[HSE06 on r2SCAN geometries] amorphous oxide of In and Zn in the atomic ratio 1:1, O atom (bonded to 4 In and 1 Zn; to 3 In and 1 Zn without the defect; 3.89 Å from the defect) at an O vacancy with one H 2.2 Å away (charge -1; as H on metal; the missing O was bonded to 2 In and 1 Zn; the metals nearest to the vacant site are In at 1.6 Å, In at 1.8 Å, Zn at 2.3 Å, In at 3.2 Å and In at 3.3 Å) (remark: such values missed their lab check; a learned potential made the glass; the structure isn't a minimum in HSE06; it may ionize in a larger cell; metals trap two of the electrons, and in HSE06 such forms are almost never as stable as charge +1; the sign means little, as η is near 1): ¹⁷O quadrupole coupling C_Q (eQV_zz/h) = 1.35 MHz
[DD-PBE0 on HSE06 geometries] periclase (MgO), Li_Mg, charge 0, spin 1/2, about C4v symmetry, nucleus: Mg with 6 O at 2.06 to 2.14 Å, 2.14 Å from the atom with the most spin, mean of 4 alike (remark: HSE06, which gave the structure, may spread the hole too far; the isotropic part lacks core polarization): ²⁵Mg Fermi contact term a_iso = 2.13 MHz, anisotropic ²⁵Mg hyperfine coupling constant b (A∥ = a + 2b) = -0.23 MHz
[r2SCAN with HSE06 band edges] alpha-quartz GeO₂, Au_Ge, optimal growth conditions for doping, Au at 0 eV and Ge at -3.08 eV on a chemical-potential scale where the pure elements are 0 (remark: not converged with the cell's size; not checked against measurements): E_form at the VBM (q = +2) = 2.42 eV
[RPBE ΔSCF on r2SCAN+rVV10 geometries] bare (111)-oriented copper surface, C atom (bonded to 3 H and O; one of 4 alike) of intact adsorbed Ti(OMe)4, adsorbate coverage of 1.14 per nm² (remark: not checked against measurements; the hole is probably overscreened in this small cell; a charge-transfer final state, so the main line may lie higher): core-level C 1s binding-energy shift (relative to C bonded to 3 H and O in gaseous Ti(OMe)4, after adding the adsorbate-free surface's work function) = -0.37 eV
[DD-PBE0 on HSE06 geometries] monoclinic HfO2 in P21/c, Sn on Hf's site next to Ta on Hf's site, charge 0, spin 1/2, about C1 symmetry, nucleus: O with 1 Ta at 2.10 Å, 2 Hf at 2.14 to 2.23 Å and 1 Sn at 2.41 Å, 2.41 Å from the atom with the most spin (remark: this charge is never the stable one): a_iso(¹⁷O) = -46.2 MHz, uniaxial hyperfine constant b of the oxygen-17 nucleus (A∥ = a + 2b) = -4.19 MHz, N↑ − N↓ in the atom's Voronoi cell = 0.051 electrons
[LAK on r2SCAN geometries] amorphous In-Ga-Zn oxide (In:Ga:Zn = 3:1:1), O atom (bonded to 2 In and 1 Ga; 3.56 Å from the defect) at an O vacancy (charge 0; the missing O was bonded to 3 In and 1 Zn; nearest metals In at 1.8 Å, In at 2.1 Å, Zn at 2.4 Å, In at 2.4 Å and Ga at 2.9 Å) (remark: such values missed their lab check; a learned potential made the glass): ¹⁷O quadrupole coupling C_Q (eQV_zz/h) = 5.22 MHz
[RPBE + harmonic transition-state theory on rescaled r2SCAN geometries and vibrations] one carbon atom introduced into the amorphous Ti₃₅Si₂₂N₄₃ structure, averaged over cells, tunneling neglected (remark: not checked against measurements; a most stable site has a host atom moved to another place, and a lower one may have been missed; a site's energy may be too low, if the glass itself settled; a cell of the glass isn't fully settled; the settled glass's own saddles weren't calculated, which makes the barrier unsure; for H in metallic glasses such barriers are mostly above the measured ones; a learned potential made the glass; may be off by several orders of magnitude): log₁₀ D (D in m²/s) at 25 °C = -48.0, log₁₀ D (D in m²/s) at 100 °C = -39.7, log₁₀ D (D in m²/s) at 400 °C = -24.9
[PBEsol on HSE06 geometries] 4H-SiC in P63mc, interstitial Mo, 4H polytype, charge +2, spin 1, about Cs symmetry, nucleus: Si with 4 C at 1.76 to 2.04 Å and 1 Mo at 2.24 Å, 2.24 Å from the atom with the most spin, mean of 2 alike (remark: the ground state is unsure; the isotropic part lacks core polarization): A_iso(²⁹Si) = 5.15 MHz, ²⁹Si anisotropic hyperfine parameter b (with A∥ = a + 2b) = 1.15 MHz